DFT results

Task: estimate the ωB97M-V/SMD//B3LYP-D4 result for the aqueous SiF3-OSi(OH)F2 + OH⁻ reaction (Si–O cleavage, SiO2 cluster model) (3 further explicit waters, etchant at 1 mol/L, associative path) (remark: this method missed its lab check).
Answer: electronic energy of the fourth transition state relative to the separated reactants (Si-O breaks and 3 H transfers) -123.8 kJ/mol and electronic energy of the post-reactive complex measured from the reactants at infinite separation -180.3 kJ mol⁻¹